When Ba5Ru2O10 (barium ruthenium oxide) in P63/mmc, hexagonal is calculated with r2SCAN, the magnetic moment per atom is 0.00 μB per atom.
We ran r2SCAN+rVV10 with HSE06 band edges on the Cd vacancy (VCd) in Cd4BeSe5 (cadmium beryllium selenide) in I-4, tetragonal (remark: further charges may be stable) and found that its E(+2/0) - E_VBM is 0.32 eV, its E_CBM - E(+2/0) is 1.65 eV, its E(−1/−2) - E_VBM is 0.99 eV and its E_CBM - E(−1/−2) is 0.98 eV.
When the (0001) surface of BaPtTeO6 in P312 (ending in half a plane of Ba over 3 O) is calculated with r2SCAN, the position of filled surface states above the valence band edge is 0.12 eV and the isotropic part of the surface stress tensor (positive for tension) is -0.5 N/m.
When P vacancy in NaZnP in P4/nmm is calculated with r2SCAN with HSE06 band edges (remark: further charges may be stable), the PL FWHM (300 K, hole capture, initial charge 0) is 0.31 eV.
When the (111) surface of Mn3InC in Pm-3m (ending in Mn3In over C) is calculated with r2SCAN, the E_vac − E_F is 4.33 eV.
When interstitial Nb in CuNbS3 in Pnma is calculated with HSE06 (remark: further charges may be stable), the E(+4/+3) - E_VBM is 0.35 eV and the E_CBM - E(+4/+3) is 0.67 eV.
When the (110) surface of ytterbium orthovanadate (YbVO4) in I41/amd, tetragonal (terminated by 2 O over YbV) is calculated with r2SCAN, the surface energy γ is 0.93 J m⁻².
When V_F migration in Sr3La(CN2)2F5 in Cm, monoclinic (ion charge: -1, path: the easiest) is calculated with HSE06 on a learned potential's paths, the migration energy is 0.64 eV.
We ran r2SCAN+rVV10 with HSE06 band edges on Te on Sb's site in RbSb2 in C2/m (site 4i at 0.43 0 0.18) and found that its E(+1/0) - E_VBM is 0.28 eV, its E_CBM - E(+1/0) is 0.60 eV, its E(0/−1) - E_VBM is 0.45 eV and its E_CBM - E(0/−1) is 0.43 eV.
We ran r2SCAN with HSE06 band edges on a native O interstitial (O_i) in Hf3GeO8 in P-43m, cubic (defect formation energy minimized over growth conditions) (remark: further charges may be stable) and found that its defect formation energy E^f for a mid-gap Fermi level is 2.66 eV.
We ran r2SCAN on the (0001) surface of LaRh6Ge4 (lanthanum rhodium germanide) in P-6m2, hexagonal (terminated by Rh3Ge3 over LaRh3Ge) and found that its E_vac − E_F is 4.82 eV.
When a native Na interstitial (Na_i) in KNa2O(OH) in I4mm, tetragonal (defect formation energy minimized over growth conditions) is calculated with r2SCAN with HSE06 band edges, the defect formation energy E^f for a mid-gap Fermi level is 0.50 eV.